When an N vacancy in a stack of amorphous HfO2 and amorphous SiO2 between TiN(001) electrodes with 1.7 more O per nm² (4.2 Å inside the electrode from interface 1 (with the amorphous HfO2), at a site bonded to 6 Ti, 8.6×10¹³ per cm²) is calculated with r²SCAN (remark: one site in one model), the shortest distance across the vacancy, Ti-Ti is 3.05 Å.

When Ruddlesden-Popper Sr2TiO4 ((001) film at -3% biaxial strain, space group Cmce, the ideal Ruddlesden-Popper cell's axes a ≤ b) is calculated with GGA-PBEsol (remark: the same calculation in PBEsol on the r2SCAN+rVV10 structure missed its lab check), the optical permittivity along a is 5.22, the optical permittivity along b is 5.22 and the optical permittivity along c is 4.77.

We ran RPBE//rev-vdW-DF2 on the reaction RhCp(CO)2* → Rh(CO)2* + (Cp)* on Rh(111) precovered with 12.7 H per nm² (1.57 nm² cell) (remark: DFT didn't follow the whole path; the clean surface's value is doubtful; it binds differently on the clean surface) and found that its energy of the transition state less that on the clean surface, both relative to the gas is 0.99 eV.

We ran r²SCAN on an In atom (bonded to 4 O; 2.85 Å from the defect) at interstitial H (charge -1; as a hydroxyl; nearest metals Zn at 2.5 Å, In at 2.7 Å, In at 2.9 Å, Zn at 3.0 Å and In at 3.4 Å) in amorphous InGaZnO4 of low density (5.24 g/cm³) (remark: not checked against measurements; a learned potential made the glass; the structure isn't a minimum in HSE06; it may ionize in a larger cell; metals trap two of the electrons, and in HSE06 such forms are almost never as stable as charge +1; without the cell's charged background, about 0.2 eV higher per unit of positive charge; with the core hole its sign may differ) and found that its initial-state In 1s binding-energy shift (relative to its element's mean in the defect-free film) is 0.10 eV and its initial-state In 1s binding-energy shift (relative to the same atom without the defect) is -0.08 eV.

When the reaction O-TaCl4* + AlMe3 → O-TaMeCl3* + AlMe2Cl (ligand swap with a co-reactant; following O-H* + TaCl5 → O-TaCl4* + HCl; the grafted Ta is bonded to one O and one OH of the surface) on α-cristobalite SiO2(101) with 4.9 single Si-OH groups per nm² (cell cross-section 1.63 nm² parallel to the surface) is calculated with r2SCAN+rVV10, the Ta-C distance at the transition state (a bond that the reaction forms) is 2.25 Å, the Al-Cl distance at the transition state (a bond that the reaction forms) is 2.20 Å, the C-Al distance at the transition state (a bond that the reaction breaks) is 2.49 Å, the Ta-Cl distance at the transition state (a bond that the reaction breaks) is 2.66 Å and the lower bound on the transition state's imaginary frequency is 63 cm-1.

We ran optB88-vdW//rev-vdW-DF2 on the dissociation of adsorbed SiCl(CH3)2 into adsorbed Si(CH3)2 and Cl on Co(0001) (remark: not checked against measurements) and found that its reaction energy (each species adsorbed separately) is -0.33 eV.

We ran RPBE on tungsten silicide (space group I4/mmm) (C11b-type structure, compressive loading in the [100] direction, uniaxial stress state) (remark: not checked against measurements; in r2SCAN an instability sets in before the peak) and found that its ideal compressive strength (first peak of the true stress) is 50.2 GPa and its engineering compressive strain at the peak stress is 13.7 %.

When the γ-line for a rigid shift of 1/2[1-10] on the (111) plane of boron monoarsenide (space group F-43m) (shuffle set, normal strain of −3% (negative = compressive), energies as enthalpies at that constant normal stress) is calculated with PBEsol on r2SCAN geometries (remark: not checked against measurements), the unstable stacking fault energy (also relaxed sideways) is 2863 mJ/m².

We ran optB88-vdW//r2SCAN+rVV10 on H2 adsorbed on TiN(111), with a full layer of O in the places of the next N, and H on one O in three, carrying the product of O-H* + MoO2Cl2 → O-MoO2Cl* + HCl (0.93 nm² cell) (remark: not checked against measurements; includes a surface proton's move) and found that its molecular adsorption energy (negative if bound) is 0.14 eV.

We ran r²SCAN on elemental tantalum (space group Im-3m) (compressed along the [111] axis, cell otherwise free to relax) and found that its stiffness of the softest long-wavelength acoustic wave (at 8% compressive strain) is 33.3 GPa.

When the gas-phase reaction Si(CH3)3(OCH3) + SiH3NHSiH3 → Si(CH3)3(N(SiH3)2) + CH3OH (second reactant: a molecular model of an imide bridge; surface modeled: silicon nitride) is calculated with PBE0-D3(BJ)//ωB97X-D3(BJ) (remark: not checked against measurements), the activation enthalpy at 298 K (from separated reactants, singlet path) is 145.1 kJ/mol.

We ran RPBE//rev-vdW-DF2 on the elementary step cyclo[CH(SiCl2)CHCHCHCH]_ads → Cp_ads + SiCl2_ads at the silicon-terminated TaSi2(10-12) surface (remark: not checked against measurements) and found that its reaction energy (each species adsorbed separately) is 0.00 eV.

We ran ωB97M-V without VV10//ωB97X-D3(BJ) on gaseous IrFCl2 (name: dichlorofluoroiridium) (remark: not checked against measurements) and found that its mean static electronic polarizability is 10.1 Å³.

We ran LAK on r2SCAN geometries on an O atom (neighbours Ga at 1.85 Å (which has 4 O), Zn at 1.97 Å (3 O), Zn at 2.06 Å (3 O), Zn at 2.09 Å (5 O); 2.75 Å from the defect) at an O vacancy (charge 0; the missing O was bonded to 1 Ga and 2 Zn; nearest metals Ga at 1.5 Å, Zn at 1.6 Å, Zn at 2.0 Å, Ga at 3.1 Å and Zn at 3.6 Å) in amorphous Ga-Zn-O with Ga:Zn = 1:2 (remark: such values missed their lab check; a learned potential made the glass; the sign means little, as η is near 1) and found that its quadrupole coupling C_Q of ¹⁷O is 2.58 MHz and its field-gradient asymmetry η is 0.92.

We ran RPBE//r2SCAN+rVV10 on the reaction Cl(g) → Cl(surface) on Cl-adsorbed Mo(100) (θ = 10.1 Cl/nm², initially adsorbate-free surface) (simulation cell with a 0.79 nm² cross-section parallel to the surface) (remark: r2SCAN+rVV10 missed its lab check; r2SCAN+rVV10's magnetism here may be an artefact) and found that its mean reaction energy (from zero up to this coverage) is -3.58 eV.

When wurtzite-structure GaN containing 25 at.% zinc and 8.33 at.% tungsten relative to total cations (zero stress, one Ga32Zn12W4N48 special quasirandom structure (SQS)) is calculated with r2SCAN+rVV10, the mean Bader charge of Ga is 1.66 e, the mean Bader charge of W is 2.46 e, the mean Bader charge of Zn is 1.12 e and the mean Bader charge of N is -1.59 e.